Calculated properties

SrZn2P4 in I4/mmm
functional: PBEsol
remark: without LO-TO splitting
highest-frequency Γ mode without LO–TO splitting: 404 cm⁻¹